Computed values

With LDA, we obtain for polar orthorhombic (Pca21) HfO2 with Mg on 6.25% of the cation sites and compensating vacancies on 3.12% of the O sites ((001) film at -2% biaxial strain, one quasi-random Hf30Mg2O62 cell, single domain, axis 1 the long one and 3 along the polarization as counted from fluorite) (remark: not checked against measurements) a C44 of 71 GPa, a C55 of 88 GPa and a C66 of 120 GPa. Calculations on an O atom (bonded to 3 In and 1 Ga; 2.77 Å from the defect) at an O vacancy holding two H (charge +2; as one H on metal and a hydroxyl; the missing O was bonded to 4 In; nearest metals In at 2.1 Å, In at 2.5 Å, In at 2.6 Å, In at 3.1 Å and In at 3.7 Å) in amorphous mixed oxide of indium, gallium and zinc in the atomic proportions 3:1:1 with LAK on r2SCAN geometries (remark: such values missed their lab check; a learned potential made the glass) yield a NQCC C_Q for ¹⁷O of -2.60 MHz.